First-principles data

gas-phase ion-pair formation e⁻ + AlMe(NH2)2 → AlMe(NH2)⁺ + NH2⁻ + e⁻ by PBE0-D3(BJ)//ωB97X-D3(BJ) (remark: not checked against measurements) -> thermochemical threshold energy at 0 K 10.32 eV
gas-phase dissociative ionization e⁻ + AlMe2(SiCl3) → AlMe(SiCl3)⁺ + CH3 + 2 e⁻ by ωB97M-V//ωB97X-D3(BJ) (remark: not checked against measurements) -> thermochemical threshold energy at 0 K 10.10 eV
the gas-phase dissociative ionization e⁻ + Ru(acac)2(CO)2 → Ru(acac)(CO)2⁺ + acac + 2 e⁻, acac: acetylacetonato by ωB97M-V//ωB97X-D3(BJ) (remark: not checked against measurements) -> thermochemical threshold energy at 0 K 10.68 eV
the gas-phase ion-pair formation e⁻ + GaH2(NiPr2) → GaH(NiPr2)⁺ + H⁻ + e⁻ by PBE0-D3(BJ)//ωB97X-D3(BJ) (remark: not checked against measurements) -> thermochemical threshold energy at 0 K 8.59 eV
the gas-phase dissociative ionization e⁻ + GeMeI2 → GeMeI + I⁺ + 2 e⁻ by PBE0-D3(BJ)//ωB97X-D3(BJ) (remark: not checked against measurements) -> thermochemical threshold energy at 0 K 12.00 eV
gas-phase electron-impact dissociative ionization Pt(CO)2(OH2) + e⁻ → H2O⁺ + Pt(CO)2 + 2e⁻ by ωB97M-V//ωB97X-D3(BJ) (remark: not checked against measurements) -> thermochemical threshold energy at 0 K 12.57 eV
gas-phase dissociative electron attachment e⁻ + SiF3(NMe2) → SiF3⁻ + NMe2 by PBE0-D3(BJ)//ωB97X-D3(BJ) (remark: not checked against measurements) -> thermochemical threshold energy at 0 K 2.02 eV
gas-phase ion-pair formation e⁻ + Hf(NMe2)4 → Hf(NMe2)3⁺ + NMe2⁻ + e⁻ by B2GP-PLYP-D3(BJ)//ωB97X-D3(BJ) (remark: not checked against measurements) -> thermochemical threshold energy at 0 K 8.90 eV
electron-induced dipolar dissociation of gaseous TaO(OH)3 into O⁻ and Ta(OH)3⁺ by r2SCAN-D4//ωB97X-D3(BJ) (remark: not checked against measurements) -> thermochemical threshold energy at 0 K 12.95 eV
the gas-phase ion-pair formation e⁻ + CF3SF5 → SF5⁻ + CF3⁺ + e⁻, parent molecule: trifluoromethylsulfur pentafluoride by ωB97M-V//ωB97X-D3(BJ) (remark: not checked against measurements) -> thermochemical threshold energy at 0 K 7.61 eV
electron-induced ion-pair dissociation of gaseous RuI(CO)4 into CO⁺ and RuI(CO)3⁻ by B2GP-PLYP-D3(BJ)//ωB97X-D3(BJ) (remark: not checked against measurements) -> thermochemical threshold energy at 0 K 12.05 eV
gas-phase electron-impact dissociative ionization SiF2ClBr + e⁻ → Br⁺ + SiF2Cl + 2e⁻ by PBE0-D3(BJ)//ωB97X-D3(BJ) (remark: not checked against measurements) -> thermochemical threshold energy at 0 K 15.81 eV
the gas-phase dissociative electron attachment e⁻ + Si(SH)2 → Si(SH) + SH⁻ by CCSD(T)//ωB97X-D3(BJ) (remark: not checked against measurements) -> thermochemical threshold energy at 0 K 1.27 eV
the gas-phase dissociative ionization e⁻ + NiOF → NiO + F⁺ + 2 e⁻ by r2SCAN-D4//ωB97X-D3(BJ) (remark: not checked against measurements; the double hybrid and the other functionals disagree) -> thermochemical threshold energy at 0 K 22.24 eV
gas-phase electron-impact dissociative ionization SbCl2(SH) + e⁻ → SH⁺ + SbCl2 + 2e⁻ by ωB97M-V//ωB97X-D3(BJ) (remark: not checked against measurements) -> thermochemical threshold energy at 0 K 12.94 eV
gas-phase electron-impact dissociative ionization SiFClI2 + e⁻ → F⁺ + SiClI2 + 2e⁻ by CCSD(T)//ωB97X-D3(BJ) (remark: not checked against measurements) -> thermochemical threshold energy at 0 K 23.66 eV
gas-phase dissociative ionization e⁻ + ZnMe(SH) → Zn(SH)⁺ + CH3 + 2 e⁻ by PBE0-D3(BJ)//ωB97X-D3(BJ) (remark: not checked against measurements) -> thermochemical threshold energy at 0 K 11.22 eV
electron-induced dipolar dissociation of gaseous F3NO into O⁻ and NF3⁺ by CCSD(T)//ωB97X-D3(BJ) (remark: not checked against measurements) -> thermochemical threshold energy at 0 K 14.01 eV
gas-phase dissociative electron attachment e⁻ + IrCp(SMe2) → Ir(SMe2) + Cp⁻ by PBE0-D3(BJ)//ωB97X-D3(BJ) (remark: not checked against measurements; a ground state's spin is unsure) -> thermochemical threshold energy at 0 K 1.76 eV
gas-phase dissociative ionization e⁻ + HfCp(OH) → Hf(OH)⁺ + Cp + 2 e⁻ by r2SCAN-D4//ωB97X-D3(BJ) (remark: not checked against measurements) -> thermochemical threshold energy at 0 K 10.72 eV
electron-attachment-induced cleavage of vapor-phase RuF2Cl into neutral RuF2 and the atomic chlorine anion by B2GP-PLYP-D3(BJ)//ωB97X-D3(BJ) (remark: not checked against measurements) -> thermochemical threshold energy at 0 K -1.13 eV
dissociative attachment process e + InBr2I → Br + InBrI⁻ in the gas phase by r2SCAN-D4//ωB97X-D3(BJ) (remark: not checked against measurements) -> thermochemical threshold energy at 0 K -0.08 eV
dissociative attachment process e + SiOI2 → I + SiOI⁻ in the gas phase by B2GP-PLYP-D3(BJ)//ωB97X-D3(BJ) (remark: not checked against measurements) -> thermochemical threshold energy at 0 K -0.56 eV
electron-attachment-induced cleavage of vapor-phase CFClBr into neutral CFCl and the atomic bromine anion by ωB97M-V//ωB97X-D3(BJ) (remark: not checked against measurements) -> thermochemical threshold energy at 0 K -1.50 eV